First-principles data

Compound  Space group  Method  Result
monoclinic CaGa2O4  -  r²SCAN  MFP below which phonons contribute 50% of κ_lat at 300 K (r²SCAN, BTE) 29.9 nm; proportion of heat-carrying phonon scattering due to four-phonon interactions in an r2SCAN BTE calculation at 300 K 14.9 %
AgLa4Te3  P2/c, no. 13  r²SCAN  MFP below which phonons contribute 50% of κ_lat at 300 K (r²SCAN, BTE) 29.8 nm; proportion of heat-carrying phonon scattering due to four-phonon interactions in an r2SCAN BTE calculation at 300 K 13.5 %
AsCu3SSe3  Cm, no. 8  r²SCAN  MFP below which phonons contribute 50% of κ_lat at 300 K (r²SCAN, BTE) 100.3 nm; proportion of heat-carrying phonon scattering due to four-phonon interactions in an r2SCAN BTE calculation at 300 K 11.3 %
CrHgO6Te  C2/c, no. 15  r²SCAN  MFP below which phonons contribute 50% of κ_lat at 300 K (r²SCAN, BTE) 19.8 nm; proportion of heat-carrying phonon scattering due to four-phonon interactions in an r2SCAN BTE calculation at 300 K 9.2 %
Y3InTe2  Immm  r2SCAN+rVV10  MFP below which phonons contribute 50% of κ_lat at 300 K (r²SCAN, BTE) 35.4 nm; proportion of heat-carrying phonon scattering due to four-phonon interactions in an r2SCAN BTE calculation at 300 K 10.4 %
Al3N5Ra3  C2/c, no. 15  r²SCAN  MFP below which phonons contribute 50% of κ_lat at 300 K (r²SCAN, BTE) 4.4 nm; proportion of heat-carrying phonon scattering due to four-phonon interactions in an r2SCAN BTE calculation at 300 K 9.4 %
GeO3Ti  R-3, no. 148  r2SCAN+rVV10  MFP below which phonons contribute 50% of κ_lat at 300 K (r²SCAN, BTE) 150.7 nm; isotopically pure average lattice thermal conductivity at 300 K (r2SCAN, BTE) 12.00 W/(m·K); proportion of heat-carrying phonon scattering due to four-phonon interactions in an r2SCAN BTE calculation at 300 K 6.5 %
Li2O13Si5Sr2  P-1, no. 2  r²SCAN  MFP below which phonons contribute 50% of κ_lat at 300 K (r²SCAN, BTE) 6.7 nm; isotopically pure average lattice thermal conductivity at 300 K (r2SCAN, BTE) 1.75 W/(m·K); proportion of heat-carrying phonon scattering due to four-phonon interactions in an r2SCAN BTE calculation at 300 K 19.0 %